Calculated properties

At the r2SCAN+rVV10 with HSE06 band edges level, Mg on Li's site in LiCaYBr6 (space group P-31c) (remark: further charges may be stable) shows a ZPL energy for hole capture by the 0 charge state of 4.31 eV, a d_FC (hole capture, initial charge state 0) of 0.43 eV, an average phonon energy for hole capture in charge state 0 of 25 meV, a Huang–Rhys factor (lower bound) for hole capture in the 0 charge state of 17.6, a classical hole capture barrier (q = 0) of 8.63 eV and a peak emission energy E_em for hole capture at charge 0 (if radiative) of 3.88 eV.
At the r2SCAN+rVV10 with HSE06 band edges level, an actinium interstitial (Acᵢ) in AcCl₃ (space group P6₃/m, #176) shows an unpaired electron count at charge +3 of 0.00, an unpaired electron count at charge +2 of 1, an unpaired electron count at charge +1 of 2, an unpaired electron count at charge 0 of 1 and an unpaired electron count at charge -1 of 0.00.
At the r²SCAN level, the (001) surface of InNb3O9 (space group P21) (ending in 2 O over In, O and O) shows a surface formation energy of 1.00 J m⁻².
At the HSE06 level, Sn on Hf's site next to interstitial H in monoclinic HfO2 (space group P21/c) shows a metastable (3−/2−) triple acceptor level above the valence band of 4.34 eV and a metastable (3−/2−) triple acceptor level below the conduction band of 1.35 eV.
According to r²SCAN, Al₈SbAs₇ (space group F4̄3m, #216) has a closest Al–As contact distance of 2.46 angstrom and a closest Al–Sb contact distance of 2.59 angstrom.
At the HSE06 level, chlorine incorporated on the oxygen sublattice (Cl_O) in orthorhombic perovskite TiBaO₃ (at (0.5, 0.24, 0.27) on a 4e lattice site) (remark: further charges may be stable; By its imaginary polar vibration the perfect crystal would distort at 0 K, and these numbers are for the undistorted form) shows a luminescence band width at 300 K for capture of a hole by the defect with charge 0 of 0.68 eV.
At the r2SCAN+rVV10 level, KF·2H₂O (1 0 0) (space group Pmc2₁, #26) (outermost layer 0.5 F (out of FH₂O), subsurface H and, on the other side, outermost layer F₀.₅H₂O (out of FH₂O), subsurface H) shows a mean surface excess energy per unit area of 0.34 J m⁻², an offset of occupied surface levels above the VB edge of 0.15 eV and a directionally averaged mean tensile surface stress f of 0.6 N/m.
At the r2SCAN with HSE06 band edges level, magnesium incorporated on the yttrium sublattice (Mg_Y) in orthorhombic W₃Y₂O₁₂ (remark: further charges may be stable) shows an unpaired electron count at charge 0 of 1 and an unpaired electron count at charge -1 of 0.00.
According to r2SCAN+rVV10 with HSE06 band edges, a selenium vacancy (V_Se) in 3R-MoSeS (space group R3m, #160) has an unpaired electron count at charge 0 of 0.00, an unpaired electron count at charge -1 of 1 and an unpaired electron count at charge -2 of 2.
At the r2SCAN with HSE06 band edges level, V vacancy in brannerite-type ZnV2O6 (space group C2/m) (in the growth that favours it most) (remark: further charges may be stable) shows a defect formation energy ΔH_D,q (q = -5, E_F = E_V) of 17.14 eV.
According to r2SCAN with HSE06 band edges, cobalt incorporated on the lithium sublattice (Co_Li) in Li₃BN₂ (space group P2₁/c, #14) (at (0.24, 0.21, 0.31) on a 4e lattice site) has a luminescence band width at 300 K for capture of a hole by the defect with charge 0 of 0.71 eV.
According to r2SCAN with HSE06 band edges, scandium incorporated on the silicon sublattice (Sc_Si) in alpha-Si₃N₄ (space group P31c, #159) (Wyckoff position 6c at (0.08, 0.51, 0), growth conditions giving the defect its lowest formation energy) (remark: further charges may be stable) has a defect formation energy ΔH_D,q (q = +1, E_F = E_V) of 2.99 eV, a defect formation energy ΔH_D,q (q = -1, E_F = E_V) of 4.78 eV and a defect formation energy ΔH_D,q (q = -2, E_F = E_V) of 11.01 eV.
According to r²SCAN, Ca on Al's site next to Mg on Al's site in wurtzite AlN (space group P63mc) has a lowest energy found at a separation of 4.37 Å relative to the nearest-neighbor pair (charge state -2) of -0.27 eV.
At the r²SCAN level, B2 MgSc (1 1 1) (space group Pm3̄m, #221) (outermost layer a half-occupied layer of Sc, subsurface Mg) shows a displacement of surface scandium atoms away from the middle of the slab of -0.30 angstrom.
At the r2SCAN with HSE06 band edges level, F on Se's site in Ga2SiSe (space group I-42d) shows a (−/+) transition level above the valence band of 0.98 eV and a (−/+) transition level below the conduction band of 0.78 eV.
At the r²SCAN level, Y₅Gd₁₁O₂₄ (1 1 0) (space group C2, #5) (outermost layer GdO₂, subsurface O, 2 Y, O, GdO₂ and GdO₃, from the bulk band edges) shows a conduction band minimum below the vacuum level of 0.97 eV.
At the r2SCAN+rVV10 level, AgRb₂AsS₄ (0 0 1) (space group P1̄, #2) (outermost layer Ag, subsurface 2 S, from the bulk band edges) shows a VBM depth below vacuum of 4.67 eV.
According to r²SCAN, the (001) surface of SrRhGa (space group P4/nmm) (ending in Sr over Ga) has a displacement of surface strontium atoms away from the middle of the slab of 0.00 angstrom.
According to r2SCAN+rVV10 with HSE06 band edges, interstitial H in Ba(AsF6)2 (space group P1) (remark: further charges may be stable) has a ZPL energy for hole capture by the -1 charge state of 5.00 eV, a d_FC (hole capture, initial charge state -1) of 1.91 eV, an average phonon energy for hole capture in charge state -1 of 44 meV, a Huang–Rhys factor (lower bound) for hole capture in the -1 charge state of 43.2, a classical hole capture barrier (q = -1) of 1.25 eV and a peak emission energy E_em for hole capture at charge -1 (if radiative) of 3.09 eV.
At the r²SCAN level, the (100) surface of ZrRh2Pt (space group P4/mmm) (ending in half a plane of RhPt over ZrRh) shows a workfunction of 4.41 eV.
At the r2SCAN with HSE06 band edges level, antisite rhodium on the zinc sublattice (Rh_Zn) in RhZnF₅ (space group C2/c, #15) (defect formation energy minimized over growth conditions) (remark: further charges may be stable) shows a defect formation energy ΔH_D,q (q = +1, E_F = E_V) of -0.75 eV and a defect formation energy ΔH_D,q (q = 0, E_F = E_V) of 1.03 eV.
At the HSE06 level, aluminum incorporated on the germanium sublattice (Al_Ge) in wurtzite-stannite HgCu₂GeS₄ (space group Pmn2₁, #31) shows a (−/0) acceptor level above the valence band of 0.05 eV and a (−/0) acceptor level below the conduction band of 1.13 eV.
At the r2SCAN with HSE06 band edges level, lithium in an interstitial position (Liᵢ) in PtF₄ (space group Fdd2, #43) shows a luminescence band width at 300 K for capture of a hole by the defect with charge 0 of 0.35 eV.
According to r²SCAN, one rhodium and one silicon atom with their lattice sites swapped in Rh₃LaSi₂ (space group Imma, #74) (charge: 0) has a site-exchange energy for two neighboring atoms of 3.70 eV.
According to r2SCAN with HSE06 band edges, antisite silicon on the zirconium sublattice (Si_Zr) in ZrSiO₄ (space group I4₁/amd, #141) has an unpaired electron count at charge +3 of 1, an unpaired electron count at charge +2 of 0.00, an unpaired electron count at charge +1 of 1, an unpaired electron count at charge 0 of 0.00, an unpaired electron count at charge -1 of 1 and an unpaired electron count at charge -2 of 0.00.
According to r2SCAN with HSE06 band edges, nitrogen in an interstitial position (Nᵢ) in ZB GaAs (defect formation energy minimized over growth conditions) has an E_form (E_F at midgap) of 4.07 eV.
At the r2SCAN with HSE06 band edges level, hydrogen in an interstitial position (Hᵢ) in quartz (SiO₂) (space group P3₂21, #154) shows a (−/+) transition level above the valence band of 5.04 eV and a (−/+) transition level below the conduction band of 2.74 eV.
According to r2SCAN+rVV10, BN (space group P6₃/mmc, #194) has a ΔE_hull of 14 meV/atom, a cohesive energy of the solid of 6.94 eV atom⁻¹ and a density of 2.17 g/cm³. When it is measured, the cohesive energy is 6.6 eV per atom (hexagonal) and the density is 2.27 g/cm³ (h-BN).
According to HSE06, RuSrO₃ (1 0 0) (space group P2₁/m, #11) (outermost layer O, subsurface Sr, from the bulk band edges) has a conduction band minimum below the vacuum level of 3.03 eV.
At the r²SCAN level, Sn₃CoMn₂ (0 0 1) (space group Cmmm, #65) (outermost layer a half-occupied layer of Sn, subsurface Mn₂CoSn) shows a workfunction of 4.58 eV.
According to HSE06, In migration by the interstitial mechanism in TiO2 (space group I41/amd) (anatase, charge +3) has an E_m (3D) of 1.04 eV.
At the CCSD(T) embedded in RPA+ level, O migration by the vacancy mechanism in GeO2 (rutile, charge +2) (remark: not checked against measurements) shows a migration energy for a single jump over the third-shortest distance (2.87 Å) of 2.90 eV.